Computed values

Compound & Space group & Theory & Volume [Å³ per atom] \\
\hline
Hf$_3$TiSe$_5$Te$_3$ & No. 156 & rVV10 & 27.0 \\
Mg3ZnO4 & R-3m & GGA-PBEsol & 9.4 \\